When the reactant complex of the gas-phase insertion RhCl(CO)2 + SiCl2 → Rh(SiCl3)(CO)2 (singlet) is calculated with ωB97X-D3(BJ), the Rh-Cl distance (bond that the reaction breaks) is 2.39 Å, the Rh-Cl Mayer bond order (bond that the reaction breaks) is 0.47, the Rh-Si distance (bond that the reaction forms) is 3.21 Å, the Rh-Si Mayer bond order (bond that the reaction forms) is 0.03, the Si-Cl distance (bond that the reaction forms) is 2.31 Å and the Si-Cl Mayer bond order (bond that the reaction forms) is 0.71.
When the transition state of the gas-phase ligand exchange RhCl(PF3)2 + SiH2Cl2 → RhH(PF3)2 + SiHCl3 (singlet path, step 2 of 2) is calculated with ωB97X-D3(BJ), the Rh-Cl distance (bond that the reaction breaks) is 2.38 Å, the Rh-Cl Mayer bond order (bond that the reaction breaks) is 0.54, the Si-H distance (bond that the reaction breaks) is 2.79 Å, the Si-H Mayer bond order (bond that the reaction breaks) is 0.00, the Rh-H distance (bond that the reaction forms) is 1.59 Å and the Rh-H Mayer bond order (bond that the reaction forms) is 0.80.
When the transition state for conversion of RhCl(PF3)2 and N2H4 into Rh(NH2NH)(PF3)2 and HCl by homogeneous vapor-phase protonolysis (step 1 of the 2-step path with 2S+1 = 1) is calculated with ωB97X-D3(BJ), the Rh-Cl distance (bond that the reaction breaks) is 3.36 Å, the Rh-Cl Mayer bond order (bond that the reaction breaks) is 0.13, the H-N distance (bond that the reaction breaks) is 1.05 Å, the H-N Mayer bond order (bond that the reaction breaks) is 0.82, the Rh-N distance (bond that the reaction forms) is 2.07 Å and the Rh-N Mayer bond order (bond that the reaction forms) is 1.04.
We ran ωB97X-D3(BJ) on an intermediate in the formation of Rh(NH2NH)(CO)2 and HCl from RhCl(CO)2 and N2H4 by vapor-phase protonolysis (singlet state, with the old H-N and the new Rh-N as its only reacting bonds) and found that its Rh-Cl distance (bond that the reaction breaks) is 3.97 Å, its Rh-Cl Mayer bond order (bond that the reaction breaks) is 0.04, its H-N distance (bond that the reaction breaks) is 1.06 Å, its H-N Mayer bond order (bond that the reaction breaks) is 0.81, its Rh-N distance (bond that the reaction forms) is 2.05 Å and its Rh-N Mayer bond order (bond that the reaction forms) is 0.98.